Simulation summary

According to r2SCAN, CsLaO2 in R-3m has a volume per atom of 21.2 Å³ per atom. At the r2SCAN level, YVPt2Sn2 in Pmn21 shows a ratio of bulk modulus to shear modulus of 2.43, a compressional wave velocity of 4.40 km/s, a transverse acoustic velocity of 2.27 km/s, an average sound speed v_avg of 2.54 km/s, a TD of 273 K and a minimum lattice thermal conductivity of 0.65 W/(m K).